DFT results

| Crystal | Symmetry | System | Method | Remark | Result |
|---|---|---|---|---|---|
| MoSi3C4 | Cm | (010) facet, 7.7 Å thin film | HISS | - | density of states within about 0.2 eV of the Fermi level 0.156 states/eV per atom |
| In2NbTa2Se6 | R32 | (10-11) facet, 10.1 Å thin film | GGA-PBEsol | - | density of states within about 0.2 eV of the Fermi level 0.400 states/eV per atom |
| Hf2CrIn | P4/mmm | (110) surface, 4.6 Å film | r²SCAN | doubtful | density of states within about 0.2 eV of the Fermi level 1.042 states/eV per atom |
| NiCu2Al | I-4m2 | (100) surface, 9.1 Å film | r²SCAN | - | density of states within about 0.2 eV of the Fermi level 0.442 states/eV per atom |
| Ni6Ge2Si | P-62m | (10-10) facet, 22.2 Å thin film | HSE | - | density of states within about 0.2 eV of the Fermi level 0.273 states/eV per atom |
| Y3Pt2AgIn3 | P-62m | (10-10) surface, 13.3 Å film | GGA-PBEsol | - | density of states within about 0.2 eV of the Fermi level 0.670 states/eV per atom |
| Sn3Y5 | I4/mcm | (101) facet, 10.8 Å thin film | DFT-LDA | - | density of states within about 0.2 eV of the Fermi level 1.135 states/eV per atom |
| FeHf4 | I4/m | - | GGA-PBEsol | - | density of states within about 0.2 eV of the Fermi level 1.064 states/eV per atom; spin polarisation near the Fermi level 4.08 %; largest spin moment on one atom 0.428 μB |
| NbNiSn | F-43m | (110) surface, 12.6 Å film | DFT-LDA | - | density of states within about 0.2 eV of the Fermi level 0.664 states/eV per atom |
| Ga2Pt2CaBa | P-3m1 | (11-20) facet, 6.6 Å thin film | r²SCAN | doubtful | density of states within about 0.2 eV of the Fermi level 0.508 states/eV per atom |
| Au4Mn3 | I4/mmm | (110) facet, 11.7 Å thin film | GAM | not the ground state | density of states within about 0.2 eV of the Fermi level 0.579 states/eV per atom; spin polarisation near the Fermi level -44.61 %; largest spin moment on one atom 4.222 μB |
| Sn6Au2Mn | Immm | - | optB88-vdW | - | density of states within about 0.2 eV of the Fermi level 0.529 states/eV per atom; spin polarisation near the Fermi level -13.58 %; largest spin moment on one atom 2.906 μB |